First-principles data

Ag-atom interstitial in amorphous SiCN:H film material with hydrogen concentration of 39 at.%, q = 0, cell-to-cell mean | HSE06 on r2SCAN geometries (remark: not checked against measurements; the glass is a bond-switching model) | barrier to migrate 10 Å from its lowest site 0.71 eV